Computed values

When the (110) surface of Mg2Y3Ag (P4/mmm) (5.2 Å film) is calculated with BLYP (remark: doubtful), the density of states within about 0.2 eV of the Fermi level is 1.352 states/eV per atom.
We ran HSE06 on a (100)-oriented surface of CuBi2O4 (I4/mmm) (slab thickness = 3.9 Å) and found that its density of states within about 0.2 eV of the Fermi level is 0.125 states/eV per atom.
When a (10-11)-oriented surface of Al4NiRh2 (R-3m) (slab thickness = 14.1 Å) is calculated with HSE06, the density of states within about 0.2 eV of the Fermi level is 0.262 states/eV per atom.
When PdRh2La2 (P4/mbm) is calculated with optB88-vdW, the density of states within about 0.2 eV of the Fermi level is 0.469 states/eV per atom.
When a (110)-oriented surface of AlPdZr2 (P4/mmm) (slab thickness = 10.6 Å) is calculated with r2SCAN, the density of states within about 0.2 eV of the Fermi level is 0.709 states/eV per atom.
When the (11-20) surface of TiNb3CN3 (R3m) (7.7 Å film) is calculated with r2SCAN+SOC, the density of states within about 0.2 eV of the Fermi level is 0.354 states/eV per atom.
When a (110) film of WMoGe4 (about 9 Å thick, with Ta for the outermost Mo) is calculated with r2SCAN, the density of states within about 0.2 eV of the Fermi level is 0.605 states/eV per atom.
When the (110) surface of Ta2MoFe (Fm-3m) (4.4 Å film) is calculated with MGGAC, the density of states within about 0.2 eV of the Fermi level is 0.911 states/eV per atom.
When the (10-10) surface of RhAl2 (P-62m) (18.4 Å film) is calculated with HSE06, the density of states within about 0.2 eV of the Fermi level is 0.297 states/eV per atom.
We ran LDA on a (001)-oriented surface of PtMoTi3 (Cmcm) (slab thickness = 4.4 Å) and found that its density of states within about 0.2 eV of the Fermi level is 1.102 states/eV per atom.
We ran mBEEF on a (110)-cut slab of PdPtSc2 (~9 Å thick, outermost Pd replaced by Ru) (remark: doubtful) and found that its density of states within about 0.2 eV of the Fermi level is 0.577 states/eV per atom.
We ran LDA on a (110)-oriented surface of L21 AlRh2Mn (slab thickness = 6.3 Å) and found that its density of states within about 0.2 eV of the Fermi level is 0.814 states/eV per atom and its largest spin moment on one atom is 3.983 μB.
When a two-dimensional (2D) nanosheet of SnNi5Se2 (I4/mmm) (2-layer stack) is calculated with LDA, the density of states within about 0.2 eV of the Fermi level is 0.561 states/eV per atom.
We ran PBEsol on a (100)-oriented surface of Sc3SiSe2 (Immm) (slab thickness = 7.6 Å) and found that its density of states within about 0.2 eV of the Fermi level is 0.488 states/eV per atom.
We ran vdW-DF3-opt2 on a (100)-oriented surface of Ni2PtTi2 (P4/mbm) (slab thickness = 13.4 Å) and found that its density of states within about 0.2 eV of the Fermi level is 0.734 states/eV per atom.
We ran WC on Fe2CaSiP (I4mm) and found that its density of states within about 0.2 eV of the Fermi level is 0.801 states/eV per atom.